At the r²SCAN level, W at the Σ7 (21$\bar{3}$0)[0001] symmetric tilt grain boundary in hcp Ru (number of solute atoms per unit GB area = 1.64 nm⁻²) (remark: this method missed its lab check) shows a minimum segregation energy over all sites, relative to the most stable bulk Ru site (negative if bound) of -0.34 eV.